breaking in water of the silicon–oxygen bond of Si(OH)$_2$F-OSi(OH)$_3$, a cluster mimicking SiO$_2$, by NH$_2$OH binding through its own oxygen, associative attack at 1 molar etchant, with 3 more water molecules included explicitly by LC-ωPBE-D3(BJ)/SMD//B3LYP-D4 (remark: this method missed its lab check; the change with temperature is unreliable) → per-bond log10 TST rate (rate in s⁻¹) for 1 M etchant at T = 80 °C -0.2
aqueous cleavage of the Si-Si bond of Si(SiH3)(PH2)(OH)-SiH3 (a cluster model of silicon with phosphorus) by water, in neat water with 3 additional explicit waters, associative route by r2SCAN-D4/SMD//B3LYP-D4 (remark: this method missed its lab check; the change with temperature is unreliable) → lg(k/s⁻¹) per bond from Eyring theory in pure H2O at 80 °C -4.0, lg(k/s⁻¹) per bond from Eyring theory in pure H2O at 160 °C -2.5
cleavage of the Si–N bond of the silicon nitride cluster model Si(NH$_2$)$_3$-N(SiH$_3$)$_2$ by H$_3$PO$_4$ in aqueous solution, associative attack at 1 molar etchant, with 3 more water molecules included explicitly by ωB97M-V/C-PCM//B3LYP-D4 (remark: this method missed its lab check; the change with temperature is unreliable; probably overstates the barrier, as another protonated group would leave first; ωB97M-V's Si-N barriers are far below those from measured etch rates) → per-bond log10 TST rate (rate in s⁻¹) for 1 M etchant at T = 80 °C 1.2, per-bond log10 TST rate (rate in s⁻¹) for 1 M etchant at T = 160 °C 3.2
aqueous cleavage of the Si-O bond of Si(CH3)-O at a corner of the cage Si4O6, whose other corners bear H (a cluster model of a low-k organosilicate) by H3PO4, associative attack at 1 molar etchant, with 3 more water molecules included explicitly by ωB97M-V/C-PCM//B3LYP-D4 (remark: this method missed its lab check; the change with temperature is unreliable) → per-bond log10 TST rate (rate in s⁻¹) for 1 M etchant at T = 80 °C -0.4, per-bond log10 TST rate (rate in s⁻¹) for 1 M etchant at T = 160 °C 0.0
H$_2$SO$_4$-facilitated water attack on cluster-modeled SiO$_2$ (Si(OH)F$_2$-OSiH$_3$) with Si-O bond rupture in an aqueous medium, with 3 extra water molecules treated explicitly, 1 mol L⁻¹ preassembled etchant, via an associative pathway by LC-ωPBE-D3(BJ)/SMD//B3LYP-D4 (remark: this method missed its lab check; the change with temperature is unreliable) → common logarithm of the transition-state theory (TST) rate per bond per second with 1 molar pre-associated etchant at 80 °C 2.9, common logarithm of the transition-state theory (TST) rate per bond per second with 1 molar pre-associated etchant at 160 °C 3.0
cleavage of the Si–N bond of the silicon nitride cluster model Si(OH)$_2$F-NHSiH$_3$ by HF in aqueous solution, associative attack at 1 molar etchant, with 3 more water molecules included explicitly by ωB97M-V/C-PCM//B3LYP-D4 (remark: this method missed its lab check; the change with temperature is unreliable; ωB97M-V's Si-N barriers are far below those from measured etch rates) → per-bond log10 TST rate (rate in s⁻¹) for 1 M etchant at T = 80 °C 3.6
aqueous Ga(OH)$_2$(H$_2$O)-PH$_2$ + OH⁻ reaction (Ga–P cleavage, GaP cluster model), hydrolysis in 1 M etchant with 4 extra explicit solvent waters by r2SCAN-D4/SMD//B3LYP-D4 (remark: this method missed its lab check; the change with temperature is unreliable; the vibrations don't confirm a saddle; the metal has fewer neighbors than in many solids, so may react far more easily than its film; the metal may hold too few waters; ωB97M-V's barriers on metals are below measured ones) → per-bond log10 TST rate (rate in s⁻¹) for 1 M etchant at T = 80 °C -0.4
reaction in water in which HF, acting with HCl, cleaves the Si–O bond of a Si(OH)$_2$F-OSiH$_3$ cluster used to model SiO$_2$, with 3 extra water molecules treated explicitly, 1 mol L⁻¹ preassembled etchant, via an associative pathway by PBE0-D3(BJ)/SMD//B3LYP-D4 (remark: this method missed its lab check; the change with temperature is unreliable) → common logarithm of the transition-state theory (TST) rate per bond per second with 1 molar pre-associated etchant at 80 °C 4.0
aqueous SiH(GeH$_3$)(SiH$_3$)-GeH$_3$ + HF$_2$⁻ reaction (Si–Ge cleavage, SiGe cluster model), associative attack at 1 molar etchant, with 3 more water molecules included explicitly by LC-ωPBE-D3(BJ)/SMD//B3LYP-D4 (remark: this method missed its lab check; the change with temperature is unreliable; ωB97M-V's barriers for Ge and SiGe are far above those from measured etch rates) → per-bond log10 TST rate (rate in s⁻¹) for 1 M etchant at T = 80 °C -5.4
aqueous Si(CH$_3$)(NH$_2$)$_2$-NHSiH$_3$ + OH⁻ reaction (Si–N cleavage, SiCN cluster model), associative attack at 1 molar etchant, with 3 more water molecules included explicitly by ωB97M-V/C-PCM//B3LYP-D4 (remark: this method missed its lab check; the change with temperature is unreliable; ωB97M-V's Si-N barriers are far below those from measured etch rates) → per-bond log10 TST rate (rate in s⁻¹) for 1 M etchant at T = 80 °C -1.7
F⁻-induced Si–O bond scission in Si(CH$_3$)$_2$(OH)–OSi(OH)$_3$ (low-k SiCOH cluster model) in aqueous solution, direct mechanism with no adduct intermediate, 3 additional explicit waters, etchant concentration 1 mol/L by LC-ωPBE-D3(BJ)/SMD//B3LYP-D4 (remark: this method missed its lab check; the change with temperature is unreliable; a lower path may exist) → per-bond log10 TST rate (rate in s⁻¹) for 1 M etchant at T = 80 °C -5.9
neutral hydrolysis of the B–O bond of the borosilicate glass model cluster B(OH)F–OSi(OH)$_3$ in water, in neat water with 3 additional explicit waters, associative route by PBE0-D3(BJ)/SMD//B3LYP-D4 (remark: this method missed its lab check; the change with temperature is unreliable) → lg(k/s⁻¹) per bond from Eyring theory in pure H2O at 80 °C 6.9, lg(k/s⁻¹) per bond from Eyring theory in pure H2O at 160 °C 6.3